Simulation summary

At the r2SCAN meta-GGA level, La3MoN5 (space group I4/mcm, no. 140) shows a shortest Mo–N bond length of 1.85 Å and a shortest La–N bond length of 2.48 Å.
At the r2SCAN meta-GGA level, Hf3O3N2 (space group Cm, no. 8) (remark: signs depend on the cell's orientation) shows a bare electronic contribution to r62 of -0.81 pm/V, a bare electronic contribution to r53 of 0.71 pm/V, a bare electronic contribution to r21 of -0.67 pm/V, a bare electronic contribution to r11 of -0.17 pm/V, a bare electronic contribution to r31 of 0.64 pm/V and a bare electronic contribution to r23 of -0.05 pm/V.
According to r2SCAN meta-GGA, Ba2CuWO6 (space group I4/mmm, no. 139) has an rms vibrational amplitude of barium in the c direction at 298 K of 0.089 Å, a root-mean-square displacement of barium perpendicular to the c axis at 298 K of 0.076 Å, an rms vibrational amplitude of copper in the c direction at 298 K of 0.097 Å, a root-mean-square displacement of copper perpendicular to the c axis at 298 K of 0.062 Å, an rms vibrational amplitude of tungsten in the c direction at 298 K of 0.061 Å and a root-mean-square displacement of tungsten perpendicular to the c axis at 298 K of 0.057 Å.
At the r2SCAN+rVV10 level, ordered Mg0.2Cd0.8Se (space group I-4, no. 82) shows an E above hull of 6 meV per atom, a cohesion energy of 2.93 eV per atom and a mass per unit volume of 5.17 g cm⁻³.
According to r2SCAN+U, alpha-Ni2P2O7 (space group P2_1/c, no. 14) (for T = 600 K) has a size of cubic forces relative to harmonic forces in per cent for classical thermal motion of 18, a four-phonon share of heat-carrying phonon scattering in per cent of 17 and a 100 × κC/(κP + κC) of 27.
According to r2SCAN meta-GGA, Na2PdO3 (space group C2/m) (at 300 K) has a median MFP of heat-carrying phonons of 34 nm, a v_median of heat-carrying phonons of 3.4 km s⁻¹ and a median phonon scattering time for heat-carrying modes of 9.4 ps.
According to r2SCAN meta-GGA, half-Heusler TaPtGa has a ⟨ħω_LO⟩ of 27 meV.
At the r2SCAN meta-GGA level, KAg3Se2 (space group C2/m) shows an εs of 24.3.